DFT results

formula, space group, case, functional, remark, result
Cr(CO)6 on clean Co(0001), -, "intact molecule, surface coverage 1.19 nm^-2", rev-vdW-DF2, the same calculation in r2SCAN+rVV10 missed its lab check, "E_slab+ads − E_slab − E_ads,free -2.08 eV"
CH3-functionalized a-SiO2 with 4.1 Si-CH3 sites per nm², -, "Cl atom (bonded to Si of the surface) of reacted HfCl4 (split into Cl3Hf (on O) and Cl (on Si)), adsorbed at an areal density of 0.69/nm²", r2SCAN on r2SCAN+rVV10 geometries, "one small patch, and a learned potential made the glass; other products may be lower", "Bader atomic charge q(Cl) in the electronic ground state -0.76 e; Bader charge on core-ionised Cl, counting the hole's positive charge 0.03 e; adsorbate's uptake of Bader electrons in response to core ionisation (overstates the charge transfer) 0.18"
Sr-substituted polar orthorhombic HfO2 with Sr on 3.12% of cation sites and 1.56% of the O sites vacant to compensate it, -, "(001) film under -1% biaxial strain, one quasirandom Hf31SrO63 supercell, lowest of the unconstrained polarization-reversal paths found, 32 f.u. reversed", HSE06 on r2SCAN+rVV10 geometries, not checked against measurements; the path passes a structure below both polar states, "transition-state energy for polarization switching, relative to the initial polar state 35.3 meV per formula unit"
gas-phase ion-pair formation e⁻ + Al(SiMe3)Cl2 → AlCl2⁻ + SiMe3⁺ + e⁻, -, -, CCSD(T)//ωB97X-D3(BJ), not checked against measurements, thermochemical threshold at 0 K 7.04 eV
Y5Si3C, No. 193, r²SCAN geometry, HSE06 + Boltzmann transport with a constant mean free path, the same calculation in r2SCAN missed its lab check; so anisotropic that a polycrystal's value can lie far from the mean, "ordinary Hall effect (OHE) coefficient in a weak a-axis magnetic field at 295 K (negative for electrons) 10.7 ×10⁻¹⁰ m³/C; low-field ordinary Hall coefficient R_H at 295 K for B ∥ c -24.9 ×10⁻¹⁰ m³/C; ordinary Hall effect (OHE) coefficient averaged over orientations at 295 K (weak field, negative for electrons) -1.19 ×10⁻¹⁰ m³/C"
"(2×1)-reconstructed Si(100) surface with one Si–OH and one Si–H per dimer, all Si–OH on the same side of the row", -, "intact adsorbed iPrOH, adsorbed at an areal density of 0.85/nm²", r2SCAN on r2SCAN+rVV10 geometries, -, vacuum level with the adsorbate relative to that of the adsorbate-free surface 0.06 eV
gaseous Se(NH2)(NEtMe)⁻, -, "doublet, in loosely held pieces, anion of: amido(ethylmethylamido)selenium", ωB97X-D3(BJ), the ion is at best metastable, q_Hirshfeld(Se) -0.60 e; net Hirshfeld spin population at the Se site 0.03
m-HfO2 (122) twin boundary, -, -, r2SCAN meta-GGA, -, distance from the centre of the largest interstitial void to the nearest atomic nucleus 2.11 angstrom
C, No. 227, "copper on a lattice site, neutral defect with 3 unpaired electrons", DFT (PBEsol), "from a small supercell, whose images affect the defect strongly", copper–carbon distance for the 4 closest carbon neighbors 1.78 angstrom; radial force constant k_r between Cu and each of its 4 nearest C neighbours 20.1 eV/Å²
Cu, No. 225, "freestanding 0.76 nm (110) film, 6 atomic planes, ordered array of 5.5 Cl adatoms per nm² on the upper surface", PBEsol on rescaled r2SCAN geometries, not checked against measurements, "adsorption energy per Cl atom relative to ½ Cl2 (negative = bound, no ZPE) -2.23 eV"
a-InGaZnO4 at a low density of 4.75 g/cm³, -, "O atom (bonded to 1 In and 2 Ga; 2.99 Å from the defect) at an O vacancy (charge 0; the missing O was bonded to 1 In and 2 Ga; nearest metals In at 1.6 Å, Ga at 1.6 Å, Ga at 2.5 Å, Ga at 3.3 Å and Ga at 3.6 Å)", HSE06 on r2SCAN geometries, "such values missed their lab check; a learned potential made the glass; includes a lasting rearrangement of the glass; the sign means little, as η is near 1", ¹⁷O quadrupole coupling constant (C_Q) 5.39 MHz
(111) surface of gold carrying 5.2 Cl per nm² on the terrace, -, "etch step *AuCl + *Cl → AuCl2(g) (the Au is an adatom, and takes Cl from the terrace), periodic surface cell, 1.16 nm² in area", RPBE//r2SCAN+rVV10, not checked against measurements; the open-shell product is less sure, "overall activation energy with desorption included, taken as the largest climb from any state to a later one 1.14 eV"